Crystal  Symmetry  System  Functional  Remark  Result
RuPt2Au  R-3m  -  PET-OMAD-S (machine-learned potential)  -  energy of formation 0.1 eV per atom
K<sub>3</sub>CsTe<sub>2</sub>Cl<sub>8</sub>I<sub>4</sub>  No. 115  -  DFT-PBEsol  doubtful: the cell and its end members may not have kept one structure  energy of mixing from Cs2TeCl4I2 and K2TeCl4I2 in the I4/mmm structure 2.562 meV/atom
Rh<sub>4</sub>WMg<sub>3</sub>  No. 139  -  MACE-MPA-0 (machine-learned potential)  without LO-TO splitting  top optical phonon 322 cm⁻¹
(0 1 0) Cu<sub>2</sub>MgSiSSe<sub>3</sub> surface  No. 8  film 11.9 angstroms in thickness  hybrid DFT (HSE06)  -  electron affinity 3.6 eV
HgPdLa  No. 157  Co<sub>Pd</sub> defect (next to 6 Hg and 3 La), sublattice concentration 1/9  r²SCAN+rVV10  -  density of states within about 0.4 eV of the Fermi level 0.663 states/eV per atom; spin polarisation near the Fermi level -2.72 %; net spin moment of the cell 1.527 μB; largest spin moment on one atom 1.787 μB
CaB<sub>2</sub>NbO<sub>6</sub>  No. 148  V<sub>Nb</sub> (q = 0) defect, 40-site supercell  DFT-PBEsol  -  density of states within about 0.4 eV of the Fermi level 0.281 states/eV per atom
Pt<sub>3</sub>CuAu<sub>2</sub>La<sub>2</sub>  No. 8  -  DFT (r2SCAN)  -  volume 20 Å³ per atom
Ga2Al5Sb7  I-4m2  neutral Sb vacancy (site 4 of 4), 28-atom cell  DFT (r2SCAN)  -  mean outward shift of the defect site's first shell of neighbours -0.230 Å; largest shift of a host atom 1.173 Å
CoFe<sub>3</sub>Mn<sub>6</sub>Ge<sub>6</sub>  No. 149  -  DFT (r2SCAN)  -  computed band gap 0.0 eV
(10-10) Ni<sub>3</sub>Mg surface  No. 194  film 8.9 angstroms in thickness  hybrid DFT (HSE06)  doubtful: it includes the strain energy of another functional's geometry  surface energy 1.1 J/m²
Ni<sub>12</sub>Pt<sub>3</sub>Fe  No. 139  -  DFT (r2SCAN)  -  lattice constant a 5.101 Å; lattice constant c 14.36 Å
(0 0 1) SnPbSe<sub>2</sub> surface  No. 65  film 15.1 angstroms in thickness  DFT (LDA)  doubtful: it includes the strain energy of another functional's geometry  surface energy 0.3 J/m²
Pt<sub>4</sub>S<sub>4</sub>Se<sub>3</sub>Te  No. 156  H<sub>i</sub> (q = 0) defect, 36-site supercell  optB88-vdW  -  density of states within about 0.4 eV of the Fermi level 0.245 states/eV per atom
GaInSrO<sub>4</sub>  No. 74  -  DFT-PBEsol  -  static permittivity 12
In<sub>2</sub>SbBi  No. 122  In<sub>Bi</sub> (q = 0) defect, 32-atom simulation cell, with respect to the elemental phases  DFT-PBEsol  doubtful  defect formation energy 0.6 eV
AlPt<sub>4</sub>Sr<sub>2</sub>Si<sub>3</sub>  No. 21  Ba<sub>Sr</sub> defect, sublattice concentration 1/6  DFT (r2SCAN)  -  density of states within about 0.4 eV of the Fermi level 0.506 states/eV per atom
(0001) Ni<sub>3</sub>Nb surface  No. 194  film 4.3 angstroms in thickness  DFT (r2SCAN)  -  density of states within about 0.2 eV of the Fermi level 0.467 states/eV per atom
CrCaF<sub>5</sub>  No. 12  -  DFT (r2SCAN)  -  largest spin moment on one atom 2.833 μB
hexagonal YGaO3  P63cm  Re substituting for Ga, 1 in 6  DFT-PBEsol  -  substitution energy 4.5 eV
RaBi2O6  C2/m  -  DFT (r2SCAN)  -  mean electron mass 0.41 electron masses
Co<sub>3</sub>YO<sub>6</sub>  No. 12  Mn<sub>Co</sub> defect (site 1 of 2), sublattice concentration 1/9  hybrid DFT (HSE06)  doubtful  computed widest gap near the Fermi level 2.548 eV
CuRhHf<sub>4</sub>  No. 123  V<sub>Hf</sub> (q = 0) defect (next to 4 Cu and 9 Hf), 24-atom simulation cell, with respect to the elemental phases  r²SCAN+SOC  doubtful: it includes the strain energy of another functional's geometry  defect formation energy 3.5 eV
hexagonal perovskite Ta<sub>4</sub>Ba<sub>5</sub>O<sub>15</sub>  -  H<sub>O</sub> defect (site 3 of 3), sublattice concentration 1/15  DFT-PBEsol  doubtful  net spin moment of the cell 0.259 μB; largest spin moment on one atom 0.059 μB
ZnPd<sub>8</sub>Mg<sub>2</sub>  No. 123  Li<sub>Pd</sub> defect (site 1 of 3), sublattice concentration 1/32  hybrid DFT (HSE06)  -  substitution energy -0.6 eV
NbSr<sub>2</sub>N<sub>3</sub>  No. 15  Hf<sub>Nb</sub> defect, sublattice concentration 1/4  r²SCAN+D3(BJ)-ATM  -  substitution energy 1.2 eV
(1 1 0) Mn<sub>4</sub>CrNb<sub>5</sub> surface  No. 123  film 8.6 angstroms in thickness  DFT-PBEsol  -  work function 4.6 eV
Al<sub>2</sub>BPAs<sub>2</sub>  No. 156  Zn<sub>Al</sub> defect (next to 3 As and 1 P), sublattice concentration 1/8  hybrid DFT (HSE06)  -  computed widest gap near the Fermi level 0.913 eV; computed gap between filled and empty levels 0.000 eV
La4N2O3  C2/m  (010) surface, 5.5 Å film  hybrid DFT (HSE06)  -  surface energy 1.2 J/m²
HfNbO4  P-421m  N_{O} (next to 2 Hf and 1 Nb), substitution level 1/16  SOGGA  -  density of states within about 0.4 eV of the Fermi level 0.490 states/eV per atom
Ni<sub>5</sub>PdPt<sub>4</sub>  No. 123  -  EAM (force field)  -  elastic constant C44 86.42 GPa; Poisson's ratio (Hill average) 0.372; longitudinal speed of sound in a polycrystal 4.227 km/s; transverse speed of sound in a polycrystal 1.910 km/s; elastic Debye temperature 275.0 K
WTi2VC4  R3m  -  PET-OMAD-S (machine-learned potential)  -  lowest optical phonon at the zone centre (negative if imaginary) 98.24 cm⁻¹
Cu<sub>4</sub>Nb<sub>5</sub>Si<sub>4</sub>  No. 87  Ag<sub>Cu</sub> defect, sublattice concentration 1/12  DFT-PBEsol  -  substitution energy 0.9 eV